{"formula": "MgO(100) with each replaced O exchanged for 2 F, 0.7 per nm², starting from the bare surface", "case": "recoil ejection of F from the surface, fluorine at a depth of 1.86 Å from the slab's highest atom, attached through 5 F–Mg bonds, recoiling perpendicularly outward, 0 K, 1.41 nm² cell", "xc": "r2SCAN", "mean length of its F-Mg bonds to the surface (before the kick) [Å]": 2.16, "Bader charge of the kicked F (before the kick) [e]": -0.92, "mean Bader charge of the Mg bonded to it (before the kick) [e]": 1.68}